Relaxed structures from a DFT study of In on Si's site at the C core of the 90° Shockley partial in SiC (F-43m)

They can include metastable forms and reference structures, such as a clean host or a free molecule. Learned potentials proposed many of the starting structures, and made any amorphous part.

The defect in the perfect supercell (C288InSi287, charge +1, net moment 2 μB), relaxed in r2SCAN:
576
Lattice="16.0065 -15.0911 0 16.0065 15.0911 0 0 0 12.3218" pbc="T T T"
C 16.007 -13.205 0
Si 17.786 -12.578 0.001
C 12.449 -10.687 0
C 17.781 -10.693 0.001
Si 14.228 -10.06 0.001
Si 19.559 -10.066 0.001
C 8.892 -8.173 -0.001
C 14.225 -8.175 0
C 19.551 -8.18 0.003
Si 21.327 -7.551 0.005
Si 10.67 -7.545 0
Si 16.003 -7.547 0.001
C 10.67 -5.659 0
C 16 -5.661 0.001
C 21.293 -5.663 0.023
Si 7.116 -5.03 -0.001
Si 12.448 -5.032 0
Si 17.776 -5.032 0.003
Si 23.067 -5.038 0.019
C 7.116 -3.144 0
C 12.449 -3.146 0
C 17.782 -3.146 0.001
C 23.113 -3.143 0.004
C 28.46 -3.143 0
Si 3.561 -2.516 -0.001
Si 8.894 -2.517 0
Si 14.227 -2.518 0
Si 19.559 -2.515 0.002
Si 24.882 -2.476 0.022
C 3.559 -0.63 0
C 8.894 -0.63 0
C 14.229 -0.632 0
C 19.562 -0.629 0.001
C 24.887 -0.588 0.017
C 30.239 -0.627 0
Si 0.005 0 0
Si 5.337 -0.003 0
Si 10.672 -0.004 0
Si 16.006 -0.003 0
Si 21.338 0.002 0.002
Si 26.679 0.011 0.004
C 5.336 1.883 0
C 10.672 1.883 0
C 16.008 1.884 -0.001
C 21.341 1.888 0
C 26.677 1.897 0.001
Si 7.115 2.509 0.001
Si 12.452 2.508 -0.001
Si 17.785 2.514 -0.001
Si 23.117 2.522 0.002
Si 28.459 2.52 0.001
C 7.113 4.396 0.001
C 12.453 4.394 -0.001
C 23.119 4.406 0
Si 8.892 5.022 0.001
Si 14.232 5.026 -0.001
Si 19.564 5.03 -0.001
Si 24.898 5.033 0
C 8.891 6.913 0.002
C 14.232 6.914 -0.001
Si 10.686 7.507 0.021
Si 21.343 7.547 -0.001
C 21.345 9.432 -0.001
Si 12.491 10.057 0.018
C 17.789 11.947 -0.001
Si 14.237 12.577 -0.001
C 10.79 9.35 0.208
Si 15.118 -12.577 1.541
C 15.115 -10.691 1.541
C 20.452 -10.692 1.541
Si 11.559 -10.059 1.541
Si 16.893 -10.063 1.541
C 11.559 -8.174 1.54
C 16.889 -8.177 1.542
C 22.228 -8.176 1.542
Si 8.003 -7.544 1.54
Si 13.337 -7.546 1.541
Si 18.665 -7.548 1.544
C 8.005 -5.659 1.539
C 13.335 -5.66 1.541
C 18.655 -5.661 1.549
C 24.003 -5.66 1.544
Si 9.782 -5.031 1.54
Si 15.113 -5.032 1.542
C 4.449 -3.144 1.54
C 9.782 -3.145 1.54
C 15.115 -3.147 1.541
C 20.445 -3.143 1.545
C 25.786 -3.141 1.543
Si 6.227 -2.516 1.54
Si 11.56 -2.518 1.54
Si 16.893 -2.517 1.541
Si 22.222 -2.513 1.546
Si 27.568 -2.514 1.541
C 0.892 -0.629 1.54
C 6.226 -0.63 1.54
C 11.561 -0.631 1.54
C 16.895 -0.631 1.54
C 22.226 -0.625 1.544
C 27.566 -0.628 1.54
Si 2.671 -0.001 1.541
Si 8.005 -0.003 1.541
Si 13.34 -0.005 1.54
Si 18.672 0 1.54
Si 29.347 0.001 1.54
C 2.669 1.885 1.541
C 8.004 1.883 1.541
C 13.341 1.881 1.539
C 18.674 1.886 1.54
C 24.005 1.9 1.545
C 29.345 1.886 1.54
Si 4.447 2.513 1.541
Si 9.783 2.508 1.541
Si 15.119 2.511 1.539
Si 20.451 2.516 1.54
Si 25.786 2.521 1.543
C 9.784 4.395 1.542
C 15.121 4.398 1.539
C 20.453 4.402 1.539
C 25.787 4.406 1.541
Si 6.223 5.027 1.541
Si 11.567 5.006 1.546
Si 16.899 5.028 1.539
Si 22.23 5.033 1.54
C 16.901 6.915 1.538
C 22.232 6.918 1.539
Si 8 7.543 1.543
Si 13.352 7.537 1.544
Si 18.679 7.545 1.538
C 18.68 9.431 1.538
Si 15.143 10.061 1.545
Si 20.458 10.061 1.539
C 15.124 11.947 1.54
Si 16.903 12.577 1.54
Si 20.426 -5.031 1.554
Si 25.786 -5.033 1.58
Si 23.998 0.018 1.554
C 11.578 6.885 1.563
C 13.375 9.425 1.562
C 16.007 -13.206 3.08
Si 17.785 -12.577 3.081
C 12.448 -10.69 3.08
C 17.784 -10.691 3.081
Si 14.226 -10.062 3.081
Si 19.562 -10.062 3.081
C 8.892 -8.173 3.08
C 14.224 -8.176 3.081
C 19.56 -8.176 3.082
Si 10.67 -7.545 3.08
Si 16.002 -7.547 3.082
Si 21.338 -7.546 3.083
C 10.67 -5.66 3.08
C 15.998 -5.661 3.084
C 21.334 -5.659 3.085
Si 7.117 -5.03 3.079
Si 12.447 -5.032 3.081
Si 17.773 -5.031 3.086
Si 23.111 -5.03 3.085
C 7.116 -3.144 3.08
C 12.449 -3.146 3.081
C 17.78 -3.145 3.083
C 23.116 -3.143 3.083
C 28.458 -3.146 3.08
Si 3.562 -2.515 3.08
Si 8.894 -2.517 3.08
Si 14.227 -2.518 3.08
Si 19.557 -2.514 3.084
Si 24.893 -2.51 3.084
C 3.559 -0.629 3.08
C 8.894 -0.631 3.081
C 14.229 -0.633 3.08
C 19.559 -0.628 3.082
C 24.895 -0.624 3.083
C 30.235 -0.63 3.08
Si 0.002 -0.001 3.08
Si 5.338 -0.001 3.081
Si 10.672 -0.004 3.081
Si 16.006 -0.003 3.08
Si 21.336 0.002 3.083
Si 26.676 0.002 3.081
C 5.337 1.885 3.081
C 10.673 1.882 3.081
C 16.008 1.883 3.079
C 21.339 1.889 3.081
C 26.676 1.888 3.08
Si 7.115 2.513 3.081
Si 12.454 2.503 3.081
Si 17.785 2.514 3.079
Si 23.115 2.523 3.084
Si 28.455 2.516 3.081
C 7.115 4.4 3.081
C 12.458 4.387 3.085
C 17.787 4.4 3.079
C 23.118 4.407 3.081
Si 8.894 5.026 3.082
Si 14.234 5.022 3.08
Si 19.565 5.03 3.079
Si 24.897 5.033 3.081
C 8.894 6.915 3.082
C 14.239 6.909 3.083
C 19.567 6.916 3.078
Si 10.674 7.537 3.086
Si 16.017 7.542 3.08
Si 21.344 7.547 3.079
C 10.679 9.425 3.111
C 16.024 9.429 3.083
C 21.346 9.432 3.079
Si 12.458 10.06 3.084
Si 17.799 10.061 3.08
C 17.79 11.947 3.08
Si 14.232 12.575 3.08
Si 15.117 -12.577 4.62
C 15.116 -10.691 4.621
C 20.453 -10.69 4.621
Si 11.559 -10.06 4.62
Si 16.894 -10.062 4.621
C 11.558 -8.175 4.621
C 16.893 -8.176 4.621
C 22.23 -8.175 4.622
Si 8.003 -7.544 4.62
Si 13.336 -7.546 4.621
Si 18.67 -7.547 4.622
C 8.004 -5.659 4.62
C 13.334 -5.661 4.621
C 18.668 -5.66 4.623
C 24.006 -5.659 4.623
Si 9.782 -5.031 4.62
Si 15.111 -5.032 4.621
Si 20.446 -5.03 4.623
Si 25.783 -5.028 4.623
C 4.451 -3.144 4.62
C 9.782 -3.145 4.621
C 15.114 -3.146 4.622
C 20.448 -3.144 4.623
C 25.786 -3.142 4.621
Si 6.228 -2.515 4.62
Si 11.56 -2.518 4.621
Si 16.891 -2.515 4.622
Si 22.225 -2.513 4.622
Si 27.567 -2.515 4.62
C 0.891 -0.63 4.62
C 6.227 -0.629 4.621
C 11.561 -0.632 4.621
C 16.893 -0.63 4.621
C 22.228 -0.627 4.622
C 27.566 -0.629 4.62
Si 2.67 0 4.62
Si 8.005 -0.002 4.621
Si 13.34 -0.008 4.62
Si 18.67 0.001 4.621
Si 24.005 0.004 4.621
Si 29.346 0 4.62
C 2.669 1.886 4.621
C 8.005 1.885 4.621
C 13.343 1.876 4.62
C 18.673 1.886 4.62
C 24.007 1.89 4.621
C 29.345 1.886 4.62
Si 4.447 2.514 4.621
Si 9.784 2.511 4.621
Si 15.12 2.509 4.62
Si 20.45 2.517 4.62
Si 25.786 2.518 4.62
C 9.785 4.398 4.621
C 15.124 4.395 4.619
C 20.452 4.403 4.62
C 25.787 4.403 4.62
Si 6.224 5.029 4.621
Si 11.566 5.019 4.62
Si 16.901 5.027 4.619
Si 22.229 5.035 4.62
C 11.569 6.906 4.62
C 16.905 6.913 4.619
C 22.232 6.92 4.62
Si 8.002 7.544 4.622
Si 13.347 7.54 4.618
Si 18.682 7.545 4.619
C 13.352 9.427 4.618
C 18.687 9.431 4.618
Si 15.131 10.059 4.618
Si 20.461 10.062 4.619
C 15.122 11.945 4.619
Si 16.901 12.576 4.62
C 10.68 9.427 6.132
C 16.007 -13.206 6.16
Si 17.786 -12.577 6.16
C 12.448 -10.69 6.16
C 17.784 -10.691 6.161
Si 14.227 -10.061 6.16
Si 19.562 -10.062 6.161
C 8.892 -8.173 6.16
C 14.225 -8.176 6.161
C 19.561 -8.175 6.161
Si 10.67 -7.545 6.16
Si 16.003 -7.547 6.16
Si 21.339 -7.546 6.162
C 10.67 -5.66 6.161
C 15.999 -5.661 6.161
C 21.336 -5.659 6.162
Si 7.117 -5.03 6.16
Si 12.447 -5.031 6.161
Si 17.775 -5.03 6.159
Si 23.115 -5.03 6.163
C 7.116 -3.144 6.161
C 12.449 -3.146 6.161
C 17.781 -3.144 6.161
C 23.117 -3.143 6.162
C 28.459 -3.146 6.159
Si 3.562 -2.515 6.16
Si 8.894 -2.517 6.161
Si 14.226 -2.518 6.162
Si 19.557 -2.513 6.16
Si 24.895 -2.511 6.16
C 3.56 -0.629 6.16
C 8.894 -0.631 6.161
C 14.228 -0.633 6.162
C 19.56 -0.628 6.161
C 24.896 -0.624 6.16
C 30.236 -0.63 6.16
Si 0.003 0 6.16
Si 5.338 -0.001 6.16
Si 10.672 -0.004 6.161
Si 16.006 -0.003 6.161
Si 21.336 0.003 6.159
Si 26.676 0.002 6.16
C 5.337 1.886 6.161
C 10.673 1.882 6.161
C 16.008 1.883 6.161
C 21.34 1.889 6.16
C 26.676 1.888 6.16
Si 7.115 2.513 6.161
Si 12.454 2.503 6.158
Si 17.785 2.514 6.161
Si 23.115 2.522 6.157
Si 28.456 2.516 6.16
C 7.115 4.401 6.161
C 12.458 4.386 6.155
C 17.787 4.4 6.161
C 23.119 4.407 6.159
Si 8.894 5.027 6.161
Si 14.234 5.022 6.157
Si 19.564 5.031 6.16
Si 24.898 5.033 6.159
C 8.895 6.915 6.162
C 14.24 6.909 6.154
C 19.567 6.917 6.16
Si 10.676 7.537 6.155
Si 16.017 7.543 6.156
Si 21.344 7.547 6.16
C 16.028 9.429 6.152
C 21.346 9.433 6.161
Si 12.461 10.058 6.154
Si 17.799 10.061 6.156
C 17.791 11.947 6.159
Si 14.233 12.575 6.159
Si 15.118 -12.576 7.7
C 15.116 -10.69 7.701
C 20.452 -10.691 7.702
Si 11.56 -10.059 7.7
Si 16.894 -10.062 7.7
C 11.559 -8.174 7.701
C 16.891 -8.177 7.701
C 22.23 -8.175 7.702
Si 8.003 -7.544 7.7
Si 13.337 -7.546 7.7
Si 18.667 -7.548 7.699
C 8.004 -5.659 7.701
C 13.336 -5.66 7.701
C 18.659 -5.661 7.698
C 24.01 -5.659 7.705
Si 9.782 -5.031 7.701
Si 15.113 -5.031 7.701
Si 20.432 -5.029 7.692
Si 25.799 -5.038 7.666
C 4.45 -3.144 7.7
C 9.782 -3.145 7.701
C 15.115 -3.146 7.702
C 20.447 -3.143 7.7
C 25.789 -3.143 7.701
Si 6.227 -2.516 7.7
Si 11.56 -2.517 7.701
Si 16.893 -2.516 7.702
Si 22.224 -2.512 7.698
Si 27.57 -2.514 7.699
C 0.893 -0.629 7.7
C 6.227 -0.63 7.701
C 11.561 -0.631 7.702
C 16.895 -0.63 7.702
C 22.227 -0.625 7.699
C 27.567 -0.627 7.7
Si 2.671 0 7.7
Si 8.005 -0.003 7.701
Si 13.34 -0.005 7.702
Si 18.672 0 7.702
Si 23.999 0.017 7.688
Si 29.348 0.001 7.7
C 2.669 1.886 7.701
C 8.004 1.884 7.701
C 13.341 1.881 7.701
C 18.674 1.886 7.701
C 24.006 1.9 7.697
C 29.345 1.887 7.7
Si 4.447 2.514 7.701
Si 9.783 2.51 7.7
Si 15.119 2.511 7.701
Si 20.451 2.517 7.701
Si 25.787 2.521 7.697
C 9.785 4.397 7.7
C 15.12 4.398 7.7
C 20.453 4.402 7.701
C 25.787 4.406 7.7
Si 6.224 5.028 7.701
Si 11.569 5.009 7.691
Si 16.898 5.029 7.7
Si 22.23 5.033 7.7
C 11.579 6.884 7.678
C 16.9 6.915 7.699
C 22.232 6.919 7.701
Si 8.002 7.544 7.702
Si 13.352 7.538 7.691
Si 18.679 7.546 7.7
C 13.384 9.427 7.674
C 18.681 9.432 7.7
Si 15.144 10.059 7.687
Si 20.458 10.061 7.7
C 15.125 11.947 7.698
Si 16.903 12.577 7.699
C 10.791 9.358 9.055
C 16.008 -13.205 9.241
Si 17.786 -12.578 9.24
C 12.449 -10.686 9.241
C 17.782 -10.692 9.241
Si 14.228 -10.06 9.241
Si 19.56 -10.066 9.241
C 8.892 -8.173 9.241
C 14.226 -8.175 9.241
C 19.553 -8.179 9.241
Si 21.33 -7.552 9.239
Si 10.671 -7.545 9.241
Si 16.003 -7.546 9.241
C 10.67 -5.659 9.241
C 16 -5.661 9.242
C 21.301 -5.663 9.229
Si 7.116 -5.03 9.241
Si 12.448 -5.032 9.241
Si 17.777 -5.031 9.241
Si 23.077 -5.036 9.228
C 7.116 -3.144 9.241
C 12.449 -3.146 9.242
C 17.782 -3.145 9.242
C 23.116 -3.142 9.242
C 28.461 -3.145 9.238
Si 3.561 -2.516 9.24
Si 8.894 -2.517 9.241
Si 14.227 -2.518 9.242
Si 19.559 -2.515 9.242
Si 24.885 -2.477 9.22
C 3.559 -0.63 9.241
C 8.894 -0.63 9.241
C 14.229 -0.632 9.242
C 19.562 -0.629 9.242
C 24.889 -0.589 9.228
C 30.239 -0.627 9.24
Si 0.006 0 9.239
Si 5.338 -0.002 9.241
Si 10.672 -0.004 9.241
Si 16.006 -0.002 9.242
Si 21.339 0.002 9.241
Si 26.68 0.012 9.236
C 5.336 1.884 9.241
C 10.673 1.884 9.242
C 16.008 1.884 9.241
C 21.341 1.888 9.241
C 26.678 1.897 9.239
Si 7.115 2.511 9.241
Si 12.452 2.508 9.241
Si 17.785 2.514 9.241
Si 23.117 2.521 9.239
Si 28.459 2.52 9.24
C 7.114 4.398 9.242
C 12.453 4.395 9.24
C 17.787 4.401 9.241
C 23.119 4.406 9.241
Si 8.894 5.026 9.241
Si 14.231 5.026 9.239
Si 19.564 5.031 9.241
Si 24.898 5.033 9.24
C 8.894 6.917 9.243
C 14.233 6.914 9.239
C 19.566 6.917 9.24
Si 10.692 7.517 9.21
Si 16.012 7.545 9.239
Si 21.343 7.547 9.24
C 16.016 9.431 9.238
C 21.345 9.432 9.241
Si 12.49 10.05 9.203
Si 17.793 10.06 9.24
C 17.789 11.947 9.24
Si 14.237 12.576 9.238
Si 15.124 -12.572 10.781
C 15.117 -10.687 10.781
C 20.444 -10.7 10.782
Si 11.561 -10.059 10.781
Si 16.895 -10.062 10.782
C 11.559 -8.173 10.781
C 16.89 -8.176 10.782
C 22.201 -8.203 10.784
Si 8.003 -7.545 10.781
Si 13.338 -7.546 10.782
Si 18.668 -7.548 10.782
C 8.004 -5.659 10.781
C 13.336 -5.66 10.782
C 18.66 -5.662 10.783
C 23.777 -5.734 10.794
Si 9.782 -5.031 10.781
Si 15.113 -5.032 10.782
Si 20.436 -5.032 10.785
In 25.784 -5.036 10.771
C 4.449 -3.144 10.781
C 9.782 -3.145 10.782
C 15.116 -3.146 10.782
C 20.448 -3.145 10.783
C 25.787 -2.887 10.787
Si 6.227 -2.516 10.781
Si 11.56 -2.518 10.782
Si 16.893 -2.517 10.782
Si 22.225 -2.513 10.784
Si 27.594 -2.479 10.778
C 0.891 -0.63 10.781
C 6.226 -0.63 10.781
C 11.561 -0.631 10.782
C 16.895 -0.631 10.782
C 22.229 -0.626 10.782
C 27.584 -0.59 10.781
Si 2.67 -0.003 10.781
Si 8.005 -0.003 10.781
Si 13.34 -0.004 10.781
Si 18.673 -0.001 10.782
Si 24.003 0.013 10.783
Si 29.363 0.014 10.78
C 2.666 1.882 10.782
C 8.004 1.884 10.782
C 13.341 1.882 10.781
C 18.674 1.886 10.781
C 24.007 1.898 10.781
C 29.351 1.898 10.781
Si 4.444 2.507 10.782
Si 9.783 2.51 10.781
Si 15.119 2.512 10.781
Si 20.451 2.516 10.781
Si 25.788 2.52 10.781
C 9.783 4.399 10.782
C 15.12 4.399 10.78
C 20.453 4.402 10.781
C 25.787 4.406 10.781
Si 6.214 5.01 10.782
Si 11.564 5.022 10.78
Si 16.898 5.029 10.78
Si 22.23 5.033 10.781
C 11.565 6.913 10.78
C 16.899 6.915 10.78
C 22.232 6.918 10.781
Si 7.971 7.514 10.783
Si 13.344 7.542 10.779
Si 18.678 7.545 10.78
C 13.346 9.43 10.777
C 18.68 9.431 10.78
Si 15.127 10.06 10.778
Si 20.457 10.061 10.78
C 15.122 11.946 10.78
Si 16.902 12.575 10.78
C 17.787 4.4 12.32
C 19.566 6.916 12.32
Si 16.012 7.544 12.32
C 16.015 9.431 12.32
Si 17.793 10.06 12.319
